DFT results

cubic mercuric sulfate in F$\bar{4}$3m was studied in PBEsol+U, where its static relative permittivity equals 5.8.
orthorhombic ordered Sn$_{0.5}$Si$_{0.25}$Ge$_{0.25}$O$_2$ in Immm (-1.5% (001) biaxial strain) was studied in PET-MAD-S 1.6 (machine-learned potential), where its volume per atom equals 10.0 Å³ per atom.
orthorhombic NbVO$_5$ (niobium vanadium oxide) in Pnma (+2.4% (001) biaxial strain) was studied in PBEsol, where its volume per atom equals 16.8 Å³ per atom.
Within PBEsol, tetragonal TaTiO$_4$ (tantalum titanium oxide) in P$\bar{4}$2$_1$m is found to have a magnetization M of 0.14 μB/atom.
Within HSE06@PBE, wurtzite zinc oxide (+2% uniaxial deformation along [1$\bar{1}$00], cell otherwise fixed) is found to have a computed minimum direct band gap of 2.615 eV. Measurements on unstrained ZnO (P63mc) find a band gap of 3.2 eV (bulk).
Sc2ZrAs2Se2 in Pmmm was studied in PET-OMat-S (machine-learned potential), where its modulus of rigidity (Hill average) equals 39.71 GPa and its VRH Young's modulus equals 102.7 GPa.
K2Sn2Si2O7 in P-3m1 was studied in PBE, where its volume per atom equals 16.5 Å³ per atom.
Within PBEsol, orthorhombic Na$_2$MgGeO$_4$ in Pmm2 (remark: doubtful) is found to have a direction-averaged hole mass m$_h$ (harmonic mean) of 0.887 mₑ.
Within HSEsol, a two-dimensional structure of SnSSe is found to have a computed energy gap of 1.63 eV.
Within r²SCAN, tetragonal Pt$_3$Ni$_3$GeSi$_2$ in I$\bar{4}$m2 (remark: doubtful: it includes the strain energy of another functional's geometry) is found to have a ΔE$_f$ of -0.50 eV/atom.
Within SevenNet-l3i5 (machine-learned potential), Al8C5 in R-3m is found to have a modulus of rigidity (Hill average) of 44.25 GPa, a VRH Young's modulus of 118.7 GPa, an elastic tensor component C$_{11}$ of 286.6 GPa, an elastic tensor component C$_{12}$ of 124.6 GPa, an elastic tensor component C$_{13}$ of 58.59 GPa and an elastic tensor component C$_{33}$ of 152.0 GPa.
Within PBEsol, L12 ScPt3 in Pm-3m is found to have a bulk elastic modulus of 228 GPa.